We ran HSE06 hybrid DFT on a pair made of a La-on-Hf substitution and a Li interstitial defect (La_Hf–Liᵢ) in monoclinic HfO₂ (P2₁/c) (charge +1, spin 1/2, about C1 symmetry, nucleus: O with 1 O at 2.13 Å and 4 Hf at 2.18 to 2.73 Å, with the most spin) and found that its ¹⁷O A-tensor eigenvalue of smallest magnitude is 24.1 MHz, its ¹⁷O HFC principal value Aii (second largest in magnitude) is 25.3 MHz, its ¹⁷O principal hyperfine coupling constant (largest in magnitude) is -262 MHz and its core-polarisation term of the isotropic ¹⁷O HFCC is 82.0 MHz.
When a Co atom (in C5H5Co; bonded to 5 C, and to 4 W of the surface) of the adsorbed product of the step CoCp2 → Co(C5H5)* + C5H5* on bare W(110) surface (coverage 0.88 per nm²) is calculated with PBEsol ΔSCF on r²SCAN+rVV10 geometries (remark: not checked against measurements; the product may have lower forms; less sure for a transition metal in a compound), the core-level Co 2p3/2 binding-energy shift (relative to Co bonded to 7 C in gaseous CoCp(CO)2, after adding the adsorbate-free surface's work function) is -2.78 eV.